Calculated properties

## RhPd<sub>3</sub>Ge<sub>4</sub> (space group Pm, monoclinic), V<sub>Pd</sub> (q = 0) (site 3 of 3), 32-atom supercell
HSE06 results
DOS near E<sub>F</sub> (about ±0.4 eV): 0.219 states/eV per atom

## Mo<sub>2</sub>VReTe<sub>8</sub> (space group Pmm2, orthorhombic), Br<sub>Te</sub> (next to 2 Mo and 1 Re), 6.25% Br doping
HSE06 results
remark: doubtful
net μ<sub>spin</sub> per cell: 0.898 Bohr magnetons
maximum local spin moment: 1.639 Bohr magnetons

## TaNbRu<sub>4</sub>Co<sub>2</sub> (space group Pmm2, orthorhombic), Pb<sub>Ta</sub>, substituted fraction x = 1/4
HSE06 results
DOS near E<sub>F</sub> (about ±0.4 eV): 0.720 states/eV per atom

## gallium(I) tetrachloroaluminate (space group P2<sub>1</sub>/c, monoclinic), S<sub>Cl</sub> (site 2 of 4), substituted fraction x = 1/16
HSE06 results
remark: doubtful: it includes the strain energy of another functional's geometry
substitutional energy: 2.11 eV